First-principles data

Si(110), with one H on each top Si atom, reaction Si-H* + SiMe3(NMe2) → Si-SiMe3* + HNMe2 (SiMe3(NMe2) = (dimethylamino)trimethylsilane), 1.25 nm² cell, gas at 10 Pa / transition-state theory on r2SCAN+rVV10 (remark: this method missed its lab check on sticking probabilities; a higher saddle may lie on the way; the saddle covers only part of the step) / Arrhenius activation energy referenced to the adsorbed state at 250 °C: 1.79 eV / base-10 logarithm of the Arrhenius A factor for reaction from the adsorbed precursor state in s⁻¹ at 250 °C: 10.1 / log10 of the surface reaction rate constant relative to the adsorbed state, k in s⁻¹, T = 250 °C: -7.1 / lg(k$_{rev}$/s⁻¹), T = 250 °C: -1.7 / log10 of the reactive uptake coefficient at 250 °C: -20.9
a-Si$_{3}$N$_{4}$ with 4.3 NH$_{2}$ and 4.3 NH groups per nm² after chemisorption of Mo(cht)(CO)$_{3}$ as Mo(cht)(CO)$_{2}$* with loss of CO, reaction Mo(cht)(CO)2* + H2 → Mo(cht)(CO)2(H2) (which leaves the surface), lateral cell area 1.16 nm², under 10 Pa of gas / transition-state theory on optB88-vdW//r2SCAN+rVV10 (remark: not checked against measurements; a lower path may exist; its edge-sharing tetrahedra may be unusually reactive; one patch of a glass that a learned potential made; the slab has a lower form) / Arrhenius activation energy referenced to the adsorbed state at 250 °C: 1.05 eV / log10 of the surface reaction rate constant relative to the adsorbed state, k in s⁻¹, T = 250 °C: 1.8 / lg(k$_{rev}$/s⁻¹), T = 250 °C: 9.6 / log10 of the reactive uptake coefficient at 250 °C: -11.1
α-cristobalite SiO2(101) with 4.9 Si-H per nm², reaction Si-H* + HfCl4 → Si-Cl* + HfHCl3, 1.63 nm² cell, gas at 10 Pa / transition-state theory on HSE06-D3(BJ)//r2SCAN+rVV10 (remark: r2SCAN+rVV10 missed its lab check on sticking probabilities) / Arrhenius activation energy referenced to the adsorbed state at 250 °C: 1.03 eV / log10 of the surface reaction rate constant relative to the adsorbed state, k in s⁻¹, T = 250 °C: 1.8 / lg(k$_{rev}$/s⁻¹), T = 250 °C: 10.9 / log10 of the reactive uptake coefficient at 250 °C: -10.2
a-Al$_{2}$O$_{3}$ (7.2 OH/nm²), reaction [C2H5O]* + Mo(NtBu)2(NMe2)2 → NMe2* + [C2H5O]Mo(NtBu)2(NMe2) (Mo(NtBu)2(NMe2)2 = bis(tert-butylimido)bis(dimethylamido)molybdenum) at a full inhibitor layer of ethanol (bound by EtOH + OH* → C2H5O* + H2O; 5.4 per nm²), lateral cell area 1.11 nm², under 10 Pa of gas / transition-state theory on r2SCAN+rVV10 (remark: not checked against measurements; crowded by its periodic images; from a constrained structure, not a true saddle; one patch of a glass that a learned potential made; the constraint may raise the top; the products lie above the transition state; the slab has a lower form; with estimated vibrations) / Arrhenius activation energy referenced to the adsorbed state at 250 °C: 1.84 eV / base-10 logarithm of the Arrhenius A factor for reaction from the adsorbed precursor state in s⁻¹ at 250 °C: 10.2 / log10 of the surface reaction rate constant relative to the adsorbed state, k in s⁻¹, T = 250 °C: -7.5